Computed values

At the HSE level, a F_C center in carbon (space group No. 227) (charge 0, spin 3/2, about C3v symmetry, nucleus: C with 4 C at 1.53 to 1.55 Å, 2.31 Å from the atom with the most spin, mean of 3 alike) (remark: a state with opposed spins is lower; not HSE06's ground state) shows an isotropic ¹³C hyperfine coupling a of 17.1 MHz, an axial ¹³C hyperfine coupling b (A∥ = a + 2b) of 1.87 MHz, a net spin on the atom (in its Voronoi cell) of 0.046 electrons, a net s spin on the atom (in its PAW sphere) of 0.007 electrons and a net p spin on the atom (in its PAW sphere) of 0.025 electrons.
At the DD-PBE0 on HSE06 geometries level, H_i-Mg_Si in 4H-carborundum (4H polytype, charge 0, spin 1/2, on the quasi-cubic site of Si, about C1 symmetry, nucleus: C with 4 Si at 1.88 to 1.90 Å, 2.84 Å from the atom with the most spin) shows an isotropic ¹³C hyperfine coupling a of 10.1 MHz, an axial ¹³C hyperfine coupling b (A∥ = a + 2b) of 10.5 MHz and a net spin on the atom (in its Voronoi cell) of 0.091 electrons.